Q: What does VASP (PBEsol, Makov-Payne) give for vacancy on a fourfold site neighboring La in HfO₂ for Δμ(O) = −1 eV?
A: The thermal trap depth of the first electron is 1.51 eV and the correlation energy U of the defect center is 0.544 eV.